Simulation summary

Within harmonic transition-state theory on optB88-vdW//rev-vdW-DF2, the reaction MoH2Cp2* → MoH2(cyclo[CCHCHCHCH])(Cp)* + H* on Mo(110) precovered with 1.1 (Cp) per nm² (1.75 nm² cell) (remark: the same calculation in rev-vdW-DF2 missed its lab check on clean surfaces' barriers; may be too fast, as any rise to the separated fragments isn't counted) is found to have a log10 of the probability of reaction per impinging gas molecule at 300 °C, provided the layer does not block it of 0.0. the loss of one H atom from adsorbed N$_{2}$H$_{4}$ to the Ru(0001) surface, leaving NH$_{2}$NH* and H*, at a NH precoverage of 5.9 per nm² (1.02 nm² cell) was studied in harmonic transition-state theory on r2SCAN+rVV10//rev-vdW-DF2 (remark: the same calculation in rev-vdW-DF2 missed its lab check on clean surfaces' barriers; any barrier to entering the layer is left out), where its log10 of the probability of reaction per impinging gas molecule at 300 °C, provided the layer does not block it equals 0.0.